DFT results

[GGA-PBE] niobium phosphide (space group I41md), biaxially strained by -1.5% in the (110) plane: a = 3.329 Å, cell length c = 11.26 Å, ρ_calc = 6.595 g/cm3, mean nearest-neighbour distance = 2.505 Å, minimum first-shell distance around P = 2.505 Å, longest P–neighbour distance in the first coordination sphere = 2.553 Å [experiment: unstrained NbP (β, I41md): density = 6.48 g/cm³; unstrained NbP (β, NbAs type, I41md): a = 3.334, c = 11.378 Å]
[GW (G0W0 from PBE)] InAl2N3 (space group Immm): theoretical smallest valence-to-conduction band gap at the same k-point = 3.442 eV
[r²SCAN] ZrTiNb2N4 (space group R3m): atomic volume = 10.8 Å^3/atom
[GGA-PBE] Ba2ZrTiO6 (space group P4mm), started as P4mm: ε(0) = 70.7
[MACE-MPA-0 (machine-learned potential)] 2H-gallium arsenide, +3% biaxial strain in (0001), no Poisson relaxation: strain-induced change in total energy = 18.94 meV atom⁻¹, average in-plane stress (tensile positive) = 3.885 GPa
[GGA-PBE] Pt4NiSi5 (space group P3m1): a = 3.785 Å, cell length c = 12.91 Å, ρ_calc = 10.16 g/cm3, mean nearest-neighbour distance = 2.403 Å
[PET-OMat-S (machine-learned potential)] Cr2CN (space group P-6m2), biaxially strained by -1.2% in the (10-10) plane: atomic volume = 8.0 Å^3/atom
[GW (G0W0 from PBE)] calcite-type aluminum orthoborate (space group R-3c): theoretical electronic band gap = 8.54 eV